compound	symmetry	theory	remark	result
Ti4GaN2	Cmcm, No. 63	r2SCAN	-	elongation ratio of the Wulff shape 1.12; ECS flatness 1.03; fractional area of the dominant set of symmetry-equivalent faces on the Wulff polyhedron 47 %; average surface energy of the equilibrium crystal shape 2.034 J/m²; energy of formation of a 5 nm nanocrystal -1.167 eV atom⁻¹; sphericity of the Wulff shape 0.90
RbGaSe3	P21/c, No. 14	r2SCAN+rVV10	-	elongation ratio of the Wulff shape 2.47; ECS flatness 1.11; fractional area of the dominant set of symmetry-equivalent faces on the Wulff polyhedron 44 %; average surface energy of the equilibrium crystal shape 0.24 J/m²; energy of formation of a 5 nm nanocrystal -0.822 eV atom⁻¹; sphericity of the Wulff shape 0.822
Zn2WO4	C2/c, No. 15	r2SCAN+U	-	elongation ratio of the Wulff shape 2.06; ECS flatness 1.44; fractional area of the dominant set of symmetry-equivalent faces on the Wulff polyhedron 38 %; average surface energy of the equilibrium crystal shape 0.44 J/m²; energy of formation of a 5 nm nanocrystal -1.658 eV atom⁻¹; sphericity of the Wulff shape 0.82
anti-K2NiF4-type Ba4Bi2O	-	r2SCAN+rVV10	-	elongation ratio of the Wulff shape 1; ECS flatness 1.36; fractional area of the dominant set of symmetry-equivalent faces on the Wulff polyhedron 34 %; average surface energy of the equilibrium crystal shape 0.541 J/m²; energy of formation of a 5 nm nanocrystal -1.561 eV atom⁻¹; sphericity of the Wulff shape 0.91
ZrRuSi	P-62m, No. 189	r2SCAN	-	elongation ratio of the Wulff shape 1; ECS flatness 1.09; average surface energy of the equilibrium crystal shape 2.177 J/m²; energy of formation of a 5 nm nanocrystal -0.713 eV atom⁻¹; sphericity of the Wulff shape 0.94
HgSnAs2	I-42d	r2SCAN+rVV10	-	elongation ratio of the Wulff shape 1.03; ECS flatness 1; fractional area of the dominant set of symmetry-equivalent faces on the Wulff polyhedron 42 %; average surface energy of the equilibrium crystal shape 0.57 J/m²; energy of formation of a 5 nm nanocrystal 0.091 eV atom⁻¹; sphericity of the Wulff shape 0.96
Rb2InGe4As7	Cm, No. 8	r2SCAN+rVV10	with most of the surface rearranged	elongation ratio of the Wulff shape 1.11; ECS flatness 1.49; fractional area of the dominant set of symmetry-equivalent faces on the Wulff polyhedron 28 %; average surface energy of the equilibrium crystal shape 0.47 J/m²; energy of formation of a 5 nm nanocrystal -0.151 eV atom⁻¹; sphericity of the Wulff shape 0.90
ZrTiTe4	P2/m, No. 10	optB86b-vdW	-	elongation ratio of the Wulff shape 1.01; ECS flatness 2.62; fractional area of the dominant set of symmetry-equivalent faces on the Wulff polyhedron 51 %; average surface energy of the equilibrium crystal shape 0.42 J/m²; energy of formation of a 5 nm nanocrystal -0.679 eV atom⁻¹; sphericity of the Wulff shape 0.79
chalcopyrite lithium gallium telluride	-	r2SCAN	-	elongation ratio of the Wulff shape 1.09; ECS flatness 1; fractional area of the dominant set of symmetry-equivalent faces on the Wulff polyhedron 47.2 %; average surface energy of the equilibrium crystal shape 0.35 J/m²; sphericity of the Wulff shape 0.93
La2ThO4Te	P4/mmm, No. 123	r2SCAN	-	elongation ratio of the Wulff shape 1; ECS flatness 1.37; average surface energy of the equilibrium crystal shape 0.741 J/m²; energy of formation of a 5 nm nanocrystal -3.498 eV atom⁻¹; sphericity of the Wulff shape 0.86
CdSnBi2	I-42d	r2SCAN+rVV10	with most of the surface rearranged	elongation ratio of the Wulff shape 1.03; ECS flatness 1; fractional area of the dominant set of symmetry-equivalent faces on the Wulff polyhedron 50 %; average surface energy of the equilibrium crystal shape 0.45 J/m²; energy of formation of a 5 nm nanocrystal 0.212 eV atom⁻¹; sphericity of the Wulff shape 0.97
Ta3Al3C	Fd-3m, No. 227	r2SCAN	-	elongation ratio of the Wulff shape 1; ECS flatness 1; average surface energy of the equilibrium crystal shape 2.202 J/m²; energy of formation of a 5 nm nanocrystal -0.214 eV atom⁻¹; sphericity of the Wulff shape 0.96
Sc2Co2Al	Immm, No. 71	r2SCAN	-	elongation ratio of the Wulff shape 1.04; ECS flatness 1.22; fractional area of the dominant set of symmetry-equivalent faces on the Wulff polyhedron 42 %; average surface energy of the equilibrium crystal shape 1.699 J/m²; energy of formation of a 5 nm nanocrystal -0.156 eV atom⁻¹; sphericity of the Wulff shape 0.95
NiMnF6	R-3, No. 148	r2SCAN+U	-	elongation ratio of the Wulff shape 1.01; ECS flatness 1; fractional area of the dominant set of symmetry-equivalent faces on the Wulff polyhedron 94 %; average surface energy of the equilibrium crystal shape 0.48 J/m²; energy of formation of a 5 nm nanocrystal -2.413 eV atom⁻¹; sphericity of the Wulff shape 0.83
NiCu2Zn5	I4/mmm, No. 139	r2SCAN+rVV10	-	elongation ratio of the Wulff shape 1; ECS flatness 1.01; average surface energy of the equilibrium crystal shape 1.536 J/m²; energy of formation of a 5 nm nanocrystal 0.014 eV atom⁻¹; sphericity of the Wulff shape 0.94
CoGa6Sn2	P-62m, No. 189	r2SCAN	with most of the surface rearranged	elongation ratio of the Wulff shape 1; ECS flatness 1.06; fractional area of the dominant set of symmetry-equivalent faces on the Wulff polyhedron 38 %; average surface energy of the equilibrium crystal shape 0.549 J/m²; energy of formation of a 5 nm nanocrystal 0.123 eV atom⁻¹; sphericity of the Wulff shape 0.96
Sc4In2O	I4/mmm, No. 139	r2SCAN	-	elongation ratio of the Wulff shape 1; ECS flatness 1.53; fractional area of the dominant set of symmetry-equivalent faces on the Wulff polyhedron 37 %; average surface energy of the equilibrium crystal shape 1.12 J/m²; energy of formation of a 5 nm nanocrystal -1.066 eV atom⁻¹; sphericity of the Wulff shape 0.90
Sc2Mg	Cmcm, No. 63	r2SCAN+rVV10	-	elongation ratio of the Wulff shape 1.03; ECS flatness 1.16; fractional area of the dominant set of symmetry-equivalent faces on the Wulff polyhedron 38 %; average surface energy of the equilibrium crystal shape 1.212 J/m²; energy of formation of a 5 nm nanocrystal 0.209 eV atom⁻¹; sphericity of the Wulff shape 0.94
AlRu2O6	P321, No. 150	r2SCAN	-	elongation ratio of the Wulff shape 1; ECS flatness 1.04; average surface energy of the equilibrium crystal shape 1.514 J/m²; energy of formation of a 5 nm nanocrystal -1.583 eV atom⁻¹; sphericity of the Wulff shape 0.94
Y5NiS4	C2/m, No. 12	r2SCAN+rVV10	-	elongation ratio of the Wulff shape 1.02; ECS flatness 1.03; average surface energy of the equilibrium crystal shape 1.023 J/m²; energy of formation of a 5 nm nanocrystal -1.726 eV atom⁻¹; sphericity of the Wulff shape 0.85
RbCuF4	I4/mcm, No. 140	r2SCAN+U	-	elongation ratio of the Wulff shape 1.222; ECS flatness 1; fractional area of the dominant set of symmetry-equivalent faces on the Wulff polyhedron 38 %; average surface energy of the equilibrium crystal shape 0.20 J/m²; energy of formation of a 5 nm nanocrystal -2.061 eV atom⁻¹; sphericity of the Wulff shape 0.93
Sr2SiS4	P21/m, No. 11	r2SCAN+rVV10	-	elongation ratio of the Wulff shape 1.176; ECS flatness 1.07; fractional area of the dominant set of symmetry-equivalent faces on the Wulff polyhedron 42 %; average surface energy of the equilibrium crystal shape 0.48 J/m²; energy of formation of a 5 nm nanocrystal -1.741 eV atom⁻¹; sphericity of the Wulff shape 0.87
Hg7Cd4	P-6m2, No. 187	r2SCAN+rVV10	with most of the surface rearranged	elongation ratio of the Wulff shape 1.01; ECS flatness 1; average surface energy of the equilibrium crystal shape 0.55 J/m²; energy of formation of a 5 nm nanocrystal 0.110 eV atom⁻¹; sphericity of the Wulff shape 0.97
Cr2Ir	Fd-3m, No. 227	r2SCAN	-	elongation ratio of the Wulff shape 1; ECS flatness 1; fractional area of the dominant set of symmetry-equivalent faces on the Wulff polyhedron 49 %; average surface energy of the equilibrium crystal shape 3.271 J/m²; energy of formation of a 5 nm nanocrystal 0.350 eV atom⁻¹; sphericity of the Wulff shape 0.98